Simulation summary

Formula & Space group & Case & Method & Remark & Result \\
\hline
Ca2 Ge1 Pt2 & Fdd2 & - & DFT-PBEsol & - & DOS within ~0.2 eV of EF 0.401 states/eV per atom; G_VRH 34.97 GPa; Hill Young's modulus EH 91.34 GPa; Poisson's ratio νH in the Hill approximation 0.306; vL (polycrystal) 3.813 km s⁻¹; shear sound speed (polycrystalline) 2.015 km s⁻¹ \\
Cu4 Y1 Zn2 (100) surface & I4/mmm & 15.9 Å film & vdW-DF-cx & - & DOS within ~0.2 eV of EF 0.406 states/eV per atom \\
Ti5WRu4 & P4/mmm & - & mBEEF & - & DOS within ~0.2 eV of EF 0.450 states/eV per atom \\
Ni2 Pt1 Ru1 & I-4m2 & - & HISS & - & DOS within ~0.2 eV of EF 0.553 states/eV per atom; mean Fermi velocity ⟨vF⟩ 4.903 10⁵ m/s \\
PtSbSe & Pmn21 & (110) surface, 9.6 Å film & r²SCAN+D3(BJ) & - & DOS within ~0.2 eV of EF 0.380 states/eV per atom \\
Co3Ag3Cu & R3m & (11-20) surface, 6.7 Å film & DFT-PBEsol & - & DOS within ~0.2 eV of EF 0.784 states/eV per atom; near-EF spin polarization -61.15 %; largest on-site spin moment 1.868 μB \\
Ca1 Co2 P1 Si1 (100) surface & I4mm & 3.8 Å film & v2-sregTM & - & DOS within ~0.2 eV of EF 0.710 states/eV per atom \\
IrB & - & (100) film, about 8 Å thick, with Rh for the outermost Ir & DFT-HSE06 & - & DOS within ~0.2 eV of EF 0.391 states/eV per atom \\
Bi2 In1 Pd6 (10-10) surface & P-62m & 6.5 Å film & DFT-HSE06 & - & DOS within ~0.2 eV of EF 0.355 states/eV per atom \\
AlB2-type HfB2 & P6/mmm & (10-11) surface, 14.9 Å film & DFT-HSE06 & - & DOS within ~0.2 eV of EF 0.143 states/eV per atom \\
In2 La1 Rh1 (001) surface & Cmcm & 11.9 Å film & HISS & - & DOS within ~0.2 eV of EF 0.509 states/eV per atom \\
Cu4 Ni3 (100) surface & C2/m & 5.4 Å film & DFT-PBEsol & - & DOS within ~0.2 eV of EF 1.159 states/eV per atom; near-EF spin polarization -44.27 %; largest on-site spin moment 0.373 μB \\
B3 V1 & R-3m & - & DFT-r2SCAN & - & DOS within ~0.2 eV of EF 0.153 states/eV per atom \\
Cu1 Mg3 Sr1 (110) surface & P21/m & 8.1 Å film & DFT-PBEsol & - & DOS within ~0.2 eV of EF 0.614 states/eV per atom \\
Nb2WMo3 & Cmmm & (010) surface, 20.2 Å film & r²SCAN+SOC & doubtful & DOS within ~0.2 eV of EF 0.551 states/eV per atom \\
Ba4 Cu1 Zn1 (110) surface & P4/mmm & 11.3 Å film & r²SCAN+rVV10+SOC & - & DOS within ~0.2 eV of EF 1.023 states/eV per atom \\
Al1 Cu1 Ir1 Zr1 (110) surface & F-43m & 8.9 Å film & HSEsol & - & DOS within ~0.2 eV of EF 0.407 states/eV per atom \\
Au5 Pd4 Sc1 (001) surface & P-1 & 12.1 Å film & r²SCAN+SOC & - & DOS within ~0.2 eV of EF 0.337 states/eV per atom \\
In1 Sc2 Se1 (11-20) surface & P63/mmc & 7.3 Å film & DFT-PBEsol & - & DOS within ~0.2 eV of EF 0.823 states/eV per atom \\
Al4 Sc1 Y3 (110) surface & P4/mmm & 12.4 Å film & HSEsol & - & DOS within ~0.2 eV of EF 0.378 states/eV per atom \\
Ag4 Au4 Pd1 & I4/mmm & - & DFT-PBEsol & - & DOS within ~0.2 eV of EF 0.253 states/eV per atom \\
Ga4 Ge2 In3 & P-62m & - & DFT-r2SCAN & - & DOS within ~0.2 eV of EF 0.363 states/eV per atom \\
Au2 Bi1 Pd2 & - & (100) surface slab, about 14 Å thick (on the ordered crystal's own axes), with Pt for the outermost Au & DFT-r2SCAN & doubtful: the cells may differ in a second way, such as a distortion that only some of them made, so their differences needn't come from the stated change & DOS within ~0.2 eV of EF 0.515 states/eV per atom \\
NbW & Fd-3m & (111) surface, 18.5 Å film & DFT-HSE06 & - & DOS within ~0.2 eV of EF 0.637 states/eV per atom \\
Ca2Mg3Ir & P63/mmc & (10-10) surface, 10.2 Å film & r²SCAN+D3(BJ) & - & DOS within ~0.2 eV of EF 0.642 states/eV per atom \\
Cu1 In1 Mg1 Ti1 (110) surface & P4mm & 10.7 Å film & r²SCAN+rVV10 & - & DOS within ~0.2 eV of EF 0.909 states/eV per atom \\
Cu4As & I4/m & (110) surface, 4.1 Å film & N12 & - & DOS within ~0.2 eV of EF 0.565 states/eV per atom \\
Al2 B1 Ir6 (111) surface & Fm-3m & 9.1 Å film & DFT-HSE06 & - & DOS within ~0.2 eV of EF 0.559 states/eV per atom \\
C5 Ti1 Zr4 & I4/mmm & - & EV93 & - & DOS within ~0.2 eV of EF 0.143 states/eV per atom \\
Au6Ag2Ge & Cmmm & (010) surface, 14.1 Å film & EV93 & - & DOS within ~0.2 eV of EF 0.355 states/eV per atom \\
Ag1 Ga2 Sc2 (010) surface & C2/m & 4.2 Å film & DFT-HSE06 & - & DOS within ~0.2 eV of EF 0.601 states/eV per atom \\
As1 Pt3 Y1 & I4mm & - & DFT-HSE06 & - & DOS within ~0.2 eV of EF 0.326 states/eV per atom \\